gaseous WF3(OH)⁻, anion of: trifluoro(hydroxo)tungsten / ωB97M-V//ωB97X-D3(BJ) / ground-state 2S + 1 value: 2
gaseous VCl3Br / ωB97M-V//PBE0-D3(BJ) / spin multiplicity of the lowest-energy spin state: 2